Calculated properties

formula & symmetry & system & method & remark & result & experiment \\
\hline
(11-20) Ga$_{3}$Al$_{2}$Sb$_{5}$ surface & R3m & 4.3 Å slab & DFT-PBEsol & - & ionization energy 4.95 eV & - \\
(010) Sc$_{2}$Se$_{3}$ surface & Pnma & 3.8 Å slab & PW91 & - & calculated smallest direct gap 2.184 eV & bulk Sc2Se3 (Fddd): band gap 2.13 eV \\
WMoS3Se & P3m1 & neutral S-on-Mo antisite, 24-atom cell & PBE+D3(BJ) & doubtful & net spin moment of the cell 0.129 μB; largest spin moment on one atom 0.019 μB & - \\
tetragonal BiOI & P4/nmm & - & GLLB-SC & - & mean electron mass 0.37 m_e & - \\
ScAgP2S6 & P-31c & - & hybrid DFT (HSE06) & - & calculated smallest direct gap 2.936 eV & - \\
Ba5SrPbSnO2 & P4/mmm & - & DFT-PBE & doubtful: it includes the strain energy of another functional's geometry & energy of mixing from Sr6PbSnO2 and Ba6PbSnO2 in the P4/mmm structure 6.319 meV/atom & - \\
VCoSi & Pnma & - & DFT (r2SCAN) & - & density of states within about 0.4 eV of the Fermi level 0.660 states/eV per atom & - \\
AlI3O9 & P63 & - & r2SCAN+D3(BJ)-ATM & - & mean electron mass 0.80 m_e & - \\
(110) Al$_{3}$Sb$_{2}$P surface & Cmc2$_{1}$ & 12.5 Å slab & DFT-PBEsol & - & surface energy 0.67 J/m2 & - \\
(110) beta-HgS surface & F-43m & 8.3 Å slab & DFT-PBEsol & - & mean distance to the nearest neighbour 2.486 Å; distance between the film's outermost nuclei 6.625 Å; shortest distance between two atoms 2.483 Å & - \\
LaRu2Si2 & I4/mmm & (100) surface, 4.2 Å film & DFT-PBE & - & density of states within about 0.2 eV of the Fermi level 0.809 states/eV per atom & - \\
Ga2AlP3 & C2/m & - & DFT-PBE & - & lattice constant a 20.17 Å; lattice constant b 3.888 Å; lattice constant c 6.857 Å; β of the conventional cell 109.0 ° & - \\